First-principles data

NbW5 (space group P-3m1) by HSE06 hybrid DFT (remark: without LO-TO splitting) => ω_max(Γ) 267 cm⁻¹
Y3Sc2InN6 (space group C2/m), +3.6% uniaxial strain parallel to [010] by r2SCAN meta-GGA (remark: without LO-TO splitting) => ω_max(Γ) 615 cm⁻¹